Computed values

Q: What does r²SCAN+rVV10 give for bilayer Sr2CuO2I2?
A: The work of adhesion (W_ad) is 0.254 J m⁻², the interlayer shear stiffness is 15.5 GPa/nm and the vdW gap between facing atomic planes is 3.17 angstrom.

Q: What does r²SCAN with HSE06 band edges give for the rhodium silicide/cadmium telluride (110) interface (remark: this method failed a lab check: a barrier's change between two contacts on one III–V crystal; this method failed a lab check: a barrier's change between two nitrides or other such compounds on Si or Ge)?
A: The n-type Schottky barrier height is 0.150 eV and the p-type Schottky barrier height is 1.09 eV.

Q: What does r²SCAN+rVV10 give for a bilayer with palladium disulfide on top of In2Se3-up?
A: The interlayer binding energy per unit area is 14.2 meV Å⁻², the interlayer spacing is 3.26 angstrom and the interface dipole barrier is -0.102 eV.

Q: What does r²SCAN+rVV10 give for double-layer SnBi2Te4?
A: The normal stiffness K_n is 30.1 GPa/nm, the interlayer shear stiffness is 17.1 GPa/nm and the vdW gap between facing atomic planes is 2.94 angstrom.

Q: What does r²SCAN+rVV10 give for a palladium(111)/IrGe(011) junction?
A: The ideal work of separation (W_sep) is 3.27 J m⁻², the closest atomic contact across the interface is 2.29 angstrom and the ΔΦ (Pd relative to IrGe) is 0.519 eV.

Q: What does r²SCAN+rVV10 give for an indium(101)/YPd3(111) junction?
A: The ideal work of separation (W_sep) is 2.38 J m⁻², the closest atomic contact across the interface is 2.71 angstrom and the ΔΦ (In relative to YPd3) is -0.169 eV.

Q: What does r²SCAN+rVV10 with HSE06 band edges give for Fm-3m Ag(110) on Pnma LaInO3(100) (remark: this method failed a lab check: a barrier's change between two metals on one substrate)?
A: The n-type Schottky barrier height is 1.64 eV and the p-type Schottky barrier height is 2.71 eV.

Task: estimate the r²SCAN+rVV10 result for a tantalum hemicarbide (01-11)/TiAlN2(110) [rock salt (100)] junction.
Answer: ideal work of separation (W_sep) 2.65 J m⁻², closest atomic contact across the interface 2.18 angstrom and ΔΦ (Ta2C relative to TiAlN2) 2.02 eV